compound, case, method, remark, NQCC C_Q for ²H [MHz], η (EFG)
amorphous InGaZnO4 of low density (5.24 g/cm³), "H atom (of a hydroxyl; nearest O at 0.967 and 2.33 Å; its O has Zn at 1.96 Å (which has 4 O), Zn at 2.01 Å (4 O)) at interstitial H (charge -1; as a hydroxyl; nearest metals Zn at 2.4 Å, Zn at 2.4 Å, Ga at 2.7 Å, In at 3.0 Å and Zn at 3.4 Å)", HSE06 on r2SCAN geometries, "such values missed their lab check, which had only other elements; a learned potential made the glass; metals trap two of the electrons, and in HSE06 such forms are almost never as stable as charge +1; includes a lasting rearrangement of the glass", 0.302, 0.03